Compound	Space group	Case	Method	Remark	Specific surface energy [J m⁻²]
MnNb35N18(01-1) surface	P1, no. 1	-	r²SCAN	-	2.63
MgZrRh2(11-23) surface	P63/mmc, no. 194	-	r²SCAN	-	1.71
ZnGa2GeAs4(102) surface	I-42m, no. 121	-	r²SCAN+rVV10	-	0.87
MgVOsIr	P4mm	(001) surface	r²SCAN	-	1.93
CuAu5In	P21/m	(10-1) surface	r²SCAN	-	0.85
Pt3Ag2Au4	Cm	(201) surface	r²SCAN+rVV10	-	1.62
LuNiIn2	Cmcm	(170) surface, no spin	r²SCAN	-	1.17
RbSc3O5(100) surface	C2/m, no. 12	-	r²SCAN+rVV10	-	0.88
Ni2Ge(21-30) surface	P63/mmc, no. 194	no spin	r²SCAN	-	1.57
K2PdAu2(021) surface	Cmce, no. 64	-	r²SCAN+rVV10	-	0.58
TiSi17N24	Pm	(10-1) surface	r²SCAN	may be polar	2.52
Ag2Ga2SeS3	C2	(110) surface	r²SCAN	-	0.43
half-Heusler MnNiSb(100) surface	-	-	r²SCAN	-	1.47
D03 Fe3Co	Fm-3m	(331) surface	r²SCAN	-	2.78
Hf3Ti3N5(101) surface	C2/m, no. 12	-	r²SCAN	-	1.66
BaCuN(101) surface	P42/mmc, no. 131	-	r²SCAN+rVV10	-	0.85
Pd5Pb3(012) surface	Pmmn, no. 59	-	r²SCAN	-	0.89
AgCr2F7(100) surface	C2/c, no. 15	-	r²SCAN	-	0.46
SmNi4Si(010) surface	Cmmm, no. 65	no spin	r²SCAN	-	1.93
LiAc2NbO6	P21/c	(010) surface	r²SCAN	-	0.95
Ca18Mg5PtO24(11-1) surface	P-1, no. 2	-	r²SCAN	-	1.26
TiRu2Ga2	I4/mmm	(001) surface	r²SCAN	-	1.34
BaCuSeF(100) surface	P4/nmm, no. 129	-	r²SCAN	-	0.52
orthorhombic MgGeN2(110) surface	Pna21, no. 33	-	r²SCAN	may be polar	2.10